Q: What does r²SCAN give for Cs2PbCdBr3Cl3 (Pmmm) (remark: doubtful: the cell and its end members may not have kept one structure)?
A: The energy of mixing from Cs2PbCdBr6 and Cs2PbCdCl6 in the P4/mmm structure is -2.415 meV/atom.

Task: estimate the r²SCAN result for BrCdCl5Cs2Pb (Pmmm) (remark: doubtful: the cell and its end members may not have kept one structure).
Answer: energy of mixing from Cs2PbCdBr6 and Cs2PbCdCl6 in the P4/mmm structure -2.688 meV/atom